DFT results

(100) tetragonal ZrYAs surface (space group P4/nmm), 4.1 Å thick
functional: AM05
density of states within about 0.2 eV of the Fermi level: 1.629 states/eV per atom